DFT results

LDA gives WPtRu (space group P4/nmm) a density of states within about 0.2 eV of the Fermi level of 0.595 states/eV per atom. rVV10 predicts that CaMgZn<sub>2</sub>In (space group I-4m2) (keeping the CaMgZn<sub>2</sub>Al lattice) has a density of states within about 0.2 eV of the Fermi level of 0.479 states/eV per atom. HSE12s+SOC gives La<sub>3</sub>FeBi (space group R3m) a density of states within about 0.2 eV of the Fermi level of 0.672 states/eV per atom. MS2 predicts that MgHfAuZn (space group F-43m) has a density of states within about 0.2 eV of the Fermi level of 0.360 states/eV per atom and a mean Fermi velocity of 6.807 10⁵ m/s. HSE06 predicts that CrB-type YSi (space group Cmcm) (-3% uniaxial strain along [010]) has a density of states within about 0.2 eV of the Fermi level of 0.412 states/eV per atom, a mean Fermi velocity of 5.516 10⁵ m/s, an energy relative to the unstrained cell of 12.87 meV/atom and a uniaxial stress, positive in tension of -6.635 GPa. r2SCAN gives Si<sub>5</sub>GeSn<sub>4</sub> (space group R3m) (P = 2 GPa) a density of states within about 0.2 eV of the Fermi level of 0.019 states/eV per atom. PBEsol gives TaNbAg (space group P4/nmm) a density of states within about 0.2 eV of the Fermi level of 0.651 states/eV per atom, a shear modulus (Hill average) of 52.23 GPa, a Young's modulus (Hill average) of 142.8 GPa, an elastic constant C11 of 240.3 GPa, an elastic constant C12 of 153.9 GPa and an elastic constant C13 of 141.9 GPa. TM gives TaNbMoP<sub>3</sub> (space group R3) a density of states within about 0.2 eV of the Fermi level of 0.434 states/eV per atom. AM05 gives VPd2 (space group Immm) (-2.4% uniaxial strain along [001]) a density of states within about 0.2 eV of the Fermi level of 0.816 states/eV per atom, a mean Fermi velocity of 4.106 10⁵ m/s, an energy relative to the unstrained cell of 6.108 meV/atom and a uniaxial stress, positive in tension of -6.029 GPa. HISS gives Sc2NiZn (space group Fm-3m) a density of states within about 0.2 eV of the Fermi level of 0.477 states/eV per atom and a mean Fermi velocity of 6.991 10⁵ m/s. r2SCAN predicts that CdGaBiTe (space group R3m) (keeping the CdAlBiTe lattice) has a density of states within about 0.2 eV of the Fermi level of 0.033 states/eV per atom. r2SCAN predicts that YMo<sub>2</sub>B<sub>6</sub> (space group P6/mmm) has a density of states within about 0.2 eV of the Fermi level of 0.458 states/eV per atom.